First-principles data

Within ωB97X-D3(BJ), gaseous C2HCl3 (name: trichloroethylene) is found to have a lowest Hirshfeld (stockholder) charge at any one chlorine centre of 0.00 e, a most positive Cl net atomic charge by Hirshfeld partitioning of 0.01 e, a Hirshfeld partial charge on the CH unit of 0.00 e and a Hirshfeld charge q of the C atom without C–H bonds of -0.04 e.
gaseous Si2HCl5⁻ (doublet, anion of: pentachlorodisilane) was studied in ωB97X-D3(BJ), where its lowest Hirshfeld (stockholder) charge at any one chlorine centre equals -0.27 e, its most positive Cl net atomic charge by Hirshfeld partitioning equals -0.20 e, its Hirshfeld partial charge on the SiH unit equals 0.01 e, its Hirshfeld charge q of the Si atom without Si–H bonds equals 0.12 e, its lowest Hirshfeld spin population on a single Cl atom equals 0.03 and its maximum Hirshfeld net spin (α − β) at any one chlorine centre equals 0.12.